Formula & Symmetry & Case & Functional & Remark & Defect formation energy [eV] \\
\hline
Ga6PAs2Sb3 & Cm & neutral Ga vacancy (next to 2 As and 2 Sb), 36-atom host supercell, chemical potentials taken from the elemental phases & PBEsol & doubtful & 2.08 \\
CuF3 & P6322 & neutral Cu vacancy, 24-atom cell, Cu-rich & PBEsol & - & 6.45 \\
InAl5P4Sb2 & P3m1 & neutral antisite Al on the Sb sublattice (next to 1 Al and 3 In), 48-atom host supercell, chemical potentials taken from the elemental phases & r2SCAN & - & 0.48 \\
AuCu6Sn5 & P-6m2 & neutral Cu vacancy (site 3 of 3), 36-atom cell, from the pure elements & r2SCAN & - & 0.27 \\
In3Al2N3As2 & Cm & neutral N vacancy (site 2 of 3), 30-atom host supercell, chemical potentials taken from the elemental phases & r2SCAN+SOC & doubtful: it includes the strain energy of another functional's geometry & 2.36 \\
Ta3NbW2Ru2 & Pmm2 & neutral Nb-on-W antisite, 32-atom cell, from the pure elements & HSE06 & doubtful: it includes the strain energy of another functional's geometry & 0.15 \\
TaMo4CN4 & P3m1 & neutral N vacancy (site 3 of 4), 40-atom host supercell, chemical potentials taken from the elemental phases & r2SCAN & - & 1.22 \\
ZnV2O6 (zinc metavanadate) & Amm2 & neutral antisite Zn on the vanadium sublattice (7-fold site), 36-atom host supercell, chemical potentials taken from the elemental phases & r2SCAN & - & 9.62 \\
La3ScNi8 & Cm & neutral La vacancy (next to 4 La and 12 Ni), 36-atom host supercell, chemical potentials taken from the elemental phases & HSE06 & doubtful: it includes the strain energy of another functional's geometry & -0.99 \\
Co5CuAl6 & Cmmm & neutral Co vacancy (site 2 of 3), 36-atom host supercell, chemical potentials taken from the elemental phases & MS1 & doubtful: it includes the strain energy of another functional's geometry & 1.76 \\
Ca3SnF2 & Cmcm & neutral Sn vacancy, 24-atom host supercell, chemical potentials taken from the elemental phases & r2SCAN & - & 3.96 \\
Ca9Bi3N2 & P-3m1 & neutral Ca vacancy (13-fold site), 28-atom host supercell, chemical potentials taken from the elemental phases & MACE-MPA-0 (machine-learned potential) & - & 0.62 \\
TiNi5Cu2 & I4/mmm & neutral Ti vacancy, 32-atom host supercell, chemical potentials taken from the elemental phases & PET-OMat-S (machine-learned potential) & - & 3.83 \\
WRuNi2 & P4/mmm & neutral interstitial H, 32-atom host supercell, chemical potentials taken from the elemental phases & HSE06 & doubtful: it includes the strain energy of another functional's geometry & 0.18 \\
Co3Te4 & R-3m & neutral Te vacancy (site 2 of 2), 28-atom cell, Co-rich & PET-OMat-S (machine-learned potential) & doubtful: it includes the strain energy of another functional's geometry & 1.40 \\
Hf3Rh4In & R-3m & neutral In vacancy, 32-atom host supercell, chemical potentials taken from the elemental phases & PBEsol & - & 2.22 \\
Mg3Y3PdGa2 & P31m & neutral antisite Ga on the Mg sublattice, 27-atom host supercell, chemical potentials taken from the elemental phases & SevenNet-l3i5 (machine-learned potential) & - & -0.43 \\
Ba3Nb2TiO9 & P-3m1 & neutral Nb vacancy, 30-atom host supercell, chemical potentials taken from the elemental phases & HSE06 & doubtful: it includes the strain energy of another functional's geometry & 5.28 \\
Sc3Hf5N8 & R-3m & neutral Sc-on-Hf antisite (site 2 of 3), 32-atom cell, from the pure elements & PET-OMAD-S (machine-learned potential) & - & -0.51 \\
La5B2N4O2 & P-1 & neutral O vacancy, 26-atom host supercell, chemical potentials taken from the elemental phases & OFR2 & doubtful: it includes the strain energy of another functional's geometry & 6.35 \\
BaWN3 & P1 & neutral Ba vacancy (site 1 of 2), 30-atom host supercell, chemical potentials taken from the elemental phases & HSE06 & doubtful: it includes the strain energy of another functional's geometry & 5.17 \\
Ca3Cu2Mn2As4 & P-3m1 & neutral As vacancy (4-fold site), 33-atom host supercell, chemical potentials taken from the elemental phases & r2SCAN & - & 4.03 \\
Lu5Ga3O & Fmmm & neutral Ga vacancy (14-fold site), 36-atom host supercell, chemical potentials taken from the elemental phases & rev-vdW-DF2 & doubtful: it includes the strain energy of another functional's geometry & 3.30 \\
CaV2Ga4 & I4/mmm & neutral vanadium vacancy, 28-atom host supercell, chemical potentials taken from the elemental phases & PBEsol & doubtful: the cells may be in different spin or electronic states, so their differences needn't come from the stated change & 1.67 \\
LaRh2PtB & P4/mmm & neutral interstitial N, 30-atom host supercell, chemical potentials taken from the elemental phases & r2SCAN & - & 1.14 \\
Zr2TaSe5Te & P1 & neutral Se vacancy (site 4 of 5), 36-atom host supercell, chemical potentials taken from the elemental phases & r2SCAN+rVV10 & doubtful: it includes the strain energy of another functional's geometry & 3.10 \\
Be2CdZn2Se5 & R3m & neutral Be self-interstitial, 40-atom host supercell, chemical potentials taken from the elemental phases & PET-MAD-S 1.6+D3(BJ) (machine-learned potential) & - & 2.32 \\
Be2Zn4SSe5 & P3m1 & neutral antisite Be on the Zn sublattice (site 1 of 4), 48-atom host supercell, chemical potentials taken from the elemental phases & HSE06 & - & -0.14 \\
CaRuBi2O8 & P2/m & neutral Ca-on-Bi antisite, 24-atom cell, from the pure elements & HSE06 & doubtful: it includes the strain energy of another functional's geometry & -3.69 \\
FrYPo2 & P63/mmc & neutral H interstitial, 32-atom cell, from the pure elements & mBEEF & doubtful: it includes the strain energy of another functional's geometry & 1.50 \\
Ba3Hf2MnO9 & P-3m1 & neutral interstitial Li, 30-atom host supercell, chemical potentials taken from the elemental phases & r2SCAN+rVV10 & doubtful: it includes the strain energy of another functional's geometry & 0.47 \\
MgCdIn4O8 & R3m & neutral O vacancy (next to 3 In and 1 Mg), 28-atom cell, from the pure elements & HSE06 & doubtful: it includes the strain energy of another functional's geometry & 4.50 \\